DFT results

Crystal  Space group  Method  Aggregate shear-wave velocity VS [km/s]  θD from the mean sound velocity [K]
orthorhombic Ru₂BC₃  Fmm2, No. 42  DFT-PBEsol  4.049  655.4
monoclinic MgZnGaPN₄  Pc, No. 7  DFT (r2SCAN)  4.591  688.4
triclinic AlGa₃Ge₄O₁₄  P1, No. 1  SevenNet-l3i5 (machine-learned potential)  3.336  477.9
orthorhombic KLi₂Sb  Pmmn, No. 59  DFT-PBEsol  2.079  229.0
Eu2Rh2Al8SiGe3  I4mm  MACE-MPA-0 (machine-learned potential)  2.766  345.8
orthorhombic Li₂Ba₂BiSb  Imma, No. 74  SevenNet-0 (machine-learned potential)  1.700  178.3
monoclinic MgZn₃W₄O₁₆  C2, No. 5  PET-OMAD-S (machine-learned potential)  2.643  397.9
orthorhombic TaMnNi₃Rh₃  Amm2, No. 38  MACE-MPA-0 (machine-learned potential)  3.095  432.4